Computed values

Compound & System & Functional & Remark & Isotropic O-17 hyperfine coupling of the atom with the most spin (charge state +1) [MHz] \\
\hline
near-interfacial O_i defect in an a-Al$_{2}$O$_{3}$/a-InGa$_{3}$Zn$_{2}$O$_{8}$ stack & 3.6 Å deep in the a-Al$_{2}$O$_{3}$ layer measured from interface 1, with bonds to 1 Al and 1 O when charged +1, and to 4 Al when charged -2 & HSE06 & one site in one model; this method missed its lab check & -52.3 \\